{"formula": "Mo-Nb-Ag-Al compound MoNbAg2Al4", "sg": "Pmm2", "case": "under biaxial strain of -0.8% in the (100) plane", "xc": "PET-MAD-S 1.6 (machine-learned potential)", "ΔE vs. the undeformed cell [meV per atom]": 1.287, "mean in-plane stress σ∥ (positive = tensile) [GPa]": -1.698}